DFT results

| Crystal | Space group | Case | Functional | Remark | Result |
|---|---|---|---|---|---|
| hexagonal TiB2 | - | - | r2SCAN meta-GGA | - | DOS near E_F (about ±0.4 eV) 0.128 states/eV per atom |
| cassiterite (SnO2) | - | neutral O_i center, under +3% of biaxial strain in the (001) plane, 24-atom cell | DFT (PBE) | - | largest host-atom relaxation distance 0.728 Å |
| FeSb2 | #58 | (010) surface, 6.4 Å film | DFT (PBE) | doubtful | electron work function 4.59 eV |
| ZrTiO4 | I41/a | - | DFT (PBEsol) | - | volume 10.6 Å³ per atom |
| chalcopyrite AgGaS2 | #122 | (110) surface, 10.0 Å film | r2SCAN meta-GGA | - | mean NN distance 2.307 Å; film thickness (nucleus to nucleus) 9.227 Å; min. internuclear distance 2.161 Å |
| As3P | #166 | - | DFT (PBEsol) | - | lattice parameter along the a axis 7.434 Å; c lattice constant 10.00 Å |
| TaNbC | #10 | - | DFT (PBEsol) | - | DOS near E_F (about ±0.4 eV) 0.386 states/eV per atom |
| Ge3Si | #156 | (11-20) surface, 5.9 Å film, hydrogen-capped | HSE06 hybrid DFT | - | electron affinity (EA) 2.75 eV |
| Cu2SeBr | R3m | - | revPBE+SOC | - | DOS near E_F (about ±0.4 eV) 0.549 states/eV per atom |
| Ta2CuAl | #47 | neutral Ta_Cu center, 32-atom cell, from the pure elements | DFT (PBEsol) | - | ΔE_f 0.22 eV |
| Pt4O4SeS3 | #156 | isolated sheet, 1 layer | rVV10 | - | formation energy from the elements -0.29 eV per atom |
| Ti3Cr3S | #8 | (010) surface, 7.6 Å film | DFT-LDA | doubtful | mean NN distance 2.262 Å; film thickness (nucleus to nucleus) 6.626 Å; min. internuclear distance 2.112 Å |
| NiAl2 | Immm | (001) surface, 12.0 Å film | r2SCAN meta-GGA | - | electron work function 4.14 eV |
| Ga2Al3P2As3 | Cm | - | DFT (PBE) | - | orientationally averaged effective hole mass (harmonic average) 0.216 mₑ |
| Mo2SSeTe2 | #156 | Fe_Mo center (next to 6 Te), 1 in 8 | LAK | doubtful: it includes the strain energy of another functional's geometry | substitution energy 1.97 eV |
| Rh2Co7Ag3 | P3m1 | - | DFT (PBEsol) | - | formation energy from the elements 0.21 eV per atom |